Calculated properties

NbLaO4 in P-4m2, tetragonal by PW91 (remark: doubtful: it includes the strain energy of another functional's geometry) => ΔHf -2.85 eV per atom
Mo2WTaP4 in P3m1, trigonal by r2SCAN+rVV10 (remark: doubtful: it includes the strain energy of another functional's geometry) => ΔHf 0.06 eV per atom